* a-In–Ga–Zn–O with cation ratio In:Ga:Zn = 1:2:1, O atom (neighbours Ga at 1.84 Å (which has 4 O), In at 2.14 Å (4 O), In at 2.26 Å (5 O)), melt-quench model no. 2, without defects, 1 eV smearing, energy calibration from the experimental ZnO peak position: LAK with a full core hole on r²SCAN geometries (remark: not checked against measurements; a learned potential made the glass) X-ray absorption cross-section σ at O K-edge peak 1 of 3 0.98 Mb, cross section at the 2nd of 3 maxima in the O K-edge NEXAFS 1.02 Mb, O K-edge absorption cross section at the 3rd of 3 peaks 0.29 Mb
* Ge–H bond oxidation in Ge(GeH<sub>3</sub>)F<sub>2</sub>-H (germanium cluster model) by aqueous peracetic acid (PAA), 3 extra explicit waters, c(etchant) = 1 mol/L, oxidation in one step: LC-ωPBE-D3(BJ)/SMD//B3LYP-D4 (remark: this method missed its lab check; B3LYP-D4 and ωB97M-V disagree, so the saddle may be misplaced; ωB97M-V's barriers for Ge and SiGe are far above those from measured etch rates) activation free energy at 25 °C (largest rise from the reactants or any earlier minimum) 162.3 kJ/mol, log10 of the per-bond transition state theory rate in s⁻¹ at 25 °C in 1 M etchant -15.6
* N_O-H complex near the a-HfO<sub>2</sub>/a-InGaZn<sub>4</sub>O<sub>7</sub> interface, in the amorphous InGaZn<sub>4</sub>O<sub>7</sub>, 6.7 Å away from interface 1: TASK (remark: one site in one model; the glass itself may hold the carrier; the passivant doesn't stay bonded at the defect; includes a wider rearrangement of the stack; its depth differs with its charge; the same calculation in HSE06 missed its lab check) +4/+3 CTL referenced to the VBM of amorphous InGaZn<sub>4</sub>O<sub>7</sub> 0.49 eV, +3/0 CTL referenced to the VBM of amorphous InGaZn<sub>4</sub>O<sub>7</sub> 0.45 eV
* alpha-cobalt, He<sub>i</sub>, ground-state configuration along the migration path: DFT (PBEsol) (remark: a rival form or path lies close; the same calculation in RPBE missed its lab check) trace of the relaxation volume tensor 6.1 Å^3
* the gas-phase reaction SiCl4 + HF → SiFCl3 + HCl: CCSD(T)//PBE0-D3(BJ) heat of reaction at 298 K (ΔH, negative if exothermic) -53.8 kJ/mol
* homonuclear pair of neutral antimony atoms in isolation, lowest unrestricted SCF solution located: scalar-relativistic r²SCAN net number of unpaired electrons at 0.35 Å 0.00, net number of unpaired electrons at 0.4 Å 0.00, net number of unpaired electrons at 0.45 Å 0.00, net number of unpaired electrons at 0.5 Å 0.00, net number of unpaired electrons at 0.6 Å 4, net number of unpaired electrons at 0.7 Å 4
* amorphous InGaZnO4, Zn atom (bonded to 5 O; to 4 O without the defect; 2.58 Å from the defect) at interstitial H (charge -1; as a hydroxyl; nearest metals Ga at 2.4 Å, Ga at 2.4 Å, Zn at 2.6 Å, Zn at 3.1 Å and Zn at 3.1 Å): r2SCAN meta-GGA (remark: not checked against measurements; a learned potential made the glass; metals trap two of the electrons, and in HSE06 such forms are almost never as stable as charge +1; includes a lasting rearrangement of the glass; without the cell's charged background, about 0.2 eV higher per unit of positive charge; with the core hole its sign may differ) ΔE<sub>B</sub>(Zn 1s, initial state) with respect to the pristine-film Zn average -0.48 eV, change in the atom's initial-state Zn 1s binding energy on introducing the defect -0.53 eV
* uncoated TiN(100) substrate, ordered monolayer of the phosphonic acid C10H6F17O3P (R-PO(OH)2 → RPO3* + H2, R = 1H,1H,2H,2H-perfluorodecyl): optB88-vdW on rev-vdW-DF2 geometries (remark: this kind of calculation missed its lab check) SAM packing density with the lowest energy per adsorbate (2.8 vs 3.2 vs 3.74) 2.80 molecules/nm²
* SrPdGa3 [Cmcm], r2SCAN structure, axes c < a < b: DFT (PBEsol) specific Sharvin conductance, (111) plane 0.386 ×10¹⁵ S/m²
* amorphous SiO<sub>2</sub> with a surface Si-CH<sub>3</sub> density of 4.1 nm⁻², etch step (*O)2Si(CH3)2 + HF(g) + H2O(g) → (*O)2SiF(CH3) + CH4(g) + H2O(g) (HF replacing CH3, with H2O as the proton's relay), at the Si atom initially bonded to two O (1.64, 1.65 Å) and two C (1.84, 1.85 Å), 1.85 Å bond cleaved, 1.45 nm² surface cell: HSE06-D3(BJ)//r²SCAN+rVV10 with a CCSD(T) cluster correction (remark: not checked against measurements; a better way to the gas may need less; may include the release of crowding strain; one patch of a glass that a learned potential made; one site of one small amorphous model) energy to remove the two co-adsorbed product molecules to the gas phase 0.46 eV
* cleavage of the SbF<sub>2</sub>–F bond in gas-phase SbF<sub>3</sub>: r²SCAN-D4//ωB97X-D3(BJ) (remark: not checked against measurements) 0 K bond dissociation energy 4.98 eV
* amorphous HfO2 with 6.7 OH per nm², inhibitor layer of 1,2-ethanedithiol (bound by ethanedithiol + OH* → C2H5S2* + H2O), 1.19 nm² cell: rev-vdW-DF2//r²SCAN+rVV10 (remark: r2SCAN+rVV10 missed its lab check on layers' densities and losses; one patch of a glass that a learned potential made; the full layer is unfavourable at 200 °C and 100 Pa) reaction energy per additional molecule on increasing the coverage from 2.5 to 3.3 nm⁻² 0.22 eV, reaction energy per additional molecule on increasing the coverage from 3.3 to 4.2 nm⁻² 0.79 eV
* B-doped 3C-SiC (F-43m) with 6.25% of the Si sites substituted (3.0×10²¹ cm⁻³), periodically doped with neutral impurities, r2SCAN cell parameters from before doping, excluding SOC: LAK on r²SCAN geometries (remark: not checked against measurements) rms hole–impurity matrix element times supercell volume at momentum transfer 1.02 Å⁻¹, 0.17 eV from the band edge 32 eV Å³
* one lithium atom on an unsupported, defect-free monolayer of 1H-TaS<sub>2</sub>, adsorption site, 48-atom periodic sheet: rev-vdW-DF2 φ on the metal-atom side 5.40 eV
* Σ83 (119)[1-10] symmetric tilt grain boundary in diamond-cubic Si: r2SCAN meta-GGA (remark: not checked against measurements; a lower structure may exist; may depend on the cell's size) work of separation (W<sub>sep</sub>) 2.48 J m-2
* the reaction Ni(Cp)* → Ni(cyclo[CCHCHCHCH])* + H* on Ni/Si-terminated NiSi(010) (axes b < a < c): r²SCAN+rVV10//rev-vdW-DF2 (remark: this method puts whole depositions too far uphill) reaction energy with each species adsorbed separately 0.13 eV
* dissociation of adsorbed CH<sub>3</sub>CNCH into adsorbed CH<sub>2</sub>CNCH and H on the Al/Ir-terminated IrAl(110) surface: harmonic transition-state theory on r²SCAN+rVV10//rev-vdW-DF2 (remark: the same calculation in rev-vdW-DF2 missed its lab check on barriers) log10 k<sub>fwd</sub> (s⁻¹) at 200 °C 2.2, log10 k<sub>fwd</sub> (s⁻¹) at 300 °C 4.0, log10 k<sub>fwd</sub> (s⁻¹) at 400 °C 5.2, log10 k<sub>b</sub> (s⁻¹ per site, unit coverages) at 300 °C 5.0
* amorphous In-Ga oxide (In:Ga = 3:1), O atom (bonded to 3 In; 2.67 Å from the defect) at interstitial H (charge +1; as a hydroxyl; nearest metals In at 2.5 Å, In at 2.7 Å, In at 2.7 Å, In at 2.9 Å and In at 3.2 Å): HSE06 on r²SCAN geometries (remark: such values missed their lab check; a learned potential made the glass) C_Q(¹⁷O) 4.39 MHz
* a-In-Zn-O (cation ratio In:Zn = 1:5), O atom (of a hydroxyl; neighbours Zn at 1.97 Å (which has 5 O), Zn at 2.03 Å (5 O), Zn at 2.10 Å (5 O); H at 0.969 Å; 0.97 Å from the defect) at interstitial H (charge +1; as a hydroxyl; nearest metals Zn at 2.4 Å, Zn at 2.5 Å, Zn at 2.6 Å, Zn at 2.6 Å and Zn at 2.7 Å): r2SCAN meta-GGA (remark: such values missed their lab check; a learned potential made the glass; includes a lasting rearrangement of the glass) C_Q(¹⁷O) -6.66 MHz, asymmetry parameter η of the electric field gradient tensor 0.10
* one Cr atom on free-standing monolayer 1H-WSe2 with two neighbouring Se vacancies in the upper face: RPBE on r²SCAN+rVV10 geometries (remark: not checked against measurements; assumes that the spin changes freely) activation energy for passing through the sheet from above, starting from the landing site 2.73 eV, ΔE‡ for upward passage through the sheet, relative to the landing site on the lower face 1.11 eV
* dinickel silicide (Ni<sub>2</sub>Si) [Pnma], (110) slab, outer planes as cut: Ni/Ni/Ni/Si at depths of 0.0/0.2/0.6/0.8 Å, axes: 5.0 × 3.7 × 7.0 Å: r²SCAN+rVV10//rev-vdW-DF2 (remark: not checked against measurements) WF 4.67 eV; vs observed: Ni2Si (Pnma): work function 4.9 eV
* a-In–Ga–Zn–O with cation ratio In:Ga:Zn = 5:1:3, O atom (bonded to 2 In and 2 Zn; to 1 In and 2 Zn without the defect; 3.45 Å from the defect) at an O vacancy (charge +2; the missing O was bonded to 1 Ga and 2 Zn; nearest metals Zn at 2.4 Å, Ga at 2.5 Å, Zn at 2.7 Å, Zn at 3.0 Å and Zn at 3.4 Å): HSE06 on r²SCAN geometries (remark: such values missed their lab check; a learned potential made the glass; includes a lasting rearrangement of the glass) C_Q(¹⁷O) -2.70 MHz
* SiHCl<sub>2</sub>* → SiHCl* + Cl* on Cu(111): RPBE//rev-vdW-DF2 activation energy (E<sub>a</sub>) relative to the adsorbed reactant state 0.43 eV
* gas-phase reaction ZrCp2Cl2 + H2O → ZrCp2Cl(OH) + HCl: transition-state theory on PBE0-D3(BJ) (remark: not checked against measurements; the saddle lies below the separated products; the barrier from the reactants' complex may be much higher) log10 of the rate per molecule in s⁻¹ at a co-reactant partial pressure of 100 Pa and 200 °C -0.7, log10 of the rate per molecule in s⁻¹ at a co-reactant partial pressure of 100 Pa and 300 °C -0.3, log10 of the rate per molecule in s⁻¹ at a co-reactant partial pressure of 100 Pa and 400 °C 0.1
* Si–Ge bond cleavage in SiH(GeH<sub>3</sub>)F-GeH<sub>3</sub> (a cluster model of SiGe) by HF in aqueous solution, 3 extra explicit H2O, [etchant] = 1 M, associative pathway: PBE0-D3(BJ)/SMD//B3LYP-D4 (remark: this method missed its lab check; the change with temperature is unreliable; ωB97M-V's barriers for Ge and SiGe are far above those from measured etch rates) log10 of the per-bond transition state theory rate in s⁻¹ at 80 °C in 1 M etchant -1.5
* aqueous cleavage of the Si-O bond of SiF-O at a corner of the cube Si8O12, whose other corners bear H (a cluster model of SiO2) by water, pure water, 3 explicit water molecules added, via the associative pathway: PBE0-D3(BJ)/SMD//B3LYP-D4 (remark: this method missed its lab check; in ωB97M-V/SMD it lies below a neighboring minimum, so is no barrier from that side) G(TS2) − G(separated reactants) for H transfer at 25 °C 32.8 kJ/mol
* HfCl3 [P63/mcm]: rev-vdW-DF2 (remark: not checked against measurements; has imaginary modes; open d shells are described poorly without a U) enthalpy of formation at 298 K from solid Hf and Cl<sub>2</sub> gas at 1 bar (harmonic approximation) -1.830 eV per atom
* gas-phase dissociative electron attachment e⁻ + Ru(allyl)(CO) → Ru(allyl)⁻ + CO: PBE0-D3(BJ)//ωB97X-D3(BJ) (remark: not checked against measurements; a ground state's spin is unsure; lacks the spin-orbit correction) thermochemical onset at 0 K 1.95 eV
* native copper oxide modeled as Cu<sub>2</sub>O(100) with 5.6 bridging OH nm⁻², reaction O-H* + Ru(tmm)(CO)3 → O-Ru(CO)3(tmm·H)* (Ru(tmm)(CO)3 = tricarbonyl(trimethylenemethane)ruthenium) at a full inhibitor layer of (dimethylamino)trimethylsilane (bound by SiMe3(NMe2) + H* → SiC3H9* + C2H7N; 2.8 per nm²), A = 1.43 nm², P = 10 Pa: transition-state theory on r²SCAN+rVV10 (remark: not checked against measurements; from a constrained structure, not a true saddle; the final products' energy is unknown; with estimated vibrations) log10(r<sub>net</sub> / s⁻¹) per site at 150 °C, competing reactions neglected -41.6, log10(r<sub>net</sub> / s⁻¹) per site at 250 °C, competing reactions neglected -33.8, log10(r<sub>net</sub> / s⁻¹) per site at 350 °C, competing reactions neglected -28.5
* gas-phase oxidative addition Ir(acac)(CO)2 + N2H4 → Ir(acac)(NH2)2(CO)2, acac: acetylacetonate: r²SCAN-D4//ωB97X-D3(BJ) (remark: the same calculation in ωB97M-V missed its lab check on transition metals' reaction enthalpies) heat of reaction ΔH at 298 K -46.7 kJ/mol
* the gas-phase reaction Ru(acac)2(CO)2 + NH3 → Ru(NH2)(acac)(CO)2 + Hacac, acac: acetylacetonato: CCSD(T)//PBE0-D3(BJ) (remark: not checked against measurements) heat of reaction at 298 K (ΔH, negative if exothermic) 141.4 kJ/mol
* amorphous Al2O3 with 7.2 OH per nm², reaction OH* + iPrOH → OiPr* + H2O (iPrOH = isopropanol), 1.11 nm² cell, gas at 10 Pa: transition-state theory on rev-vdW-DF2//r²SCAN+rVV10 (remark: this method missed its lab check on sticking probabilities; one patch of a glass that a learned potential made; the slab has a lower form) log10(r<sub>net</sub> / s⁻¹) per site at 150 °C, competing reactions neglected 1.0, log10(r<sub>net</sub> / s⁻¹) per site at 250 °C, competing reactions neglected 0.7, log10(r<sub>net</sub> / s⁻¹) per site at 350 °C, competing reactions neglected 0.5, log10(r<sub>net</sub> / s⁻¹) per site at 450 °C, competing reactions neglected 0.3